DFT results

CuRu5Pt2Zn2 [C2] by PBEsol (remark: doubtful: the cell and its end members may not have kept one structure) => alloy formation enthalpy from the C2/c parent compounds Cu₃PtZn and Ru₃PtZn 94.64 meV/atom